Computed values

Sn(100) on TaN-ended Ta2N(11−21) (ε-Fe2N structure)
functional: r2SCAN+rVV10
contact angle θ: 0 deg
metal–substrate distance: 2.32 angstrom

Os(0001) on Mo2N(001) (anti-anatase structure)
functional: r2SCAN+rVV10
contact angle θ: 80.2 deg
metal–substrate distance: 2.20 angstrom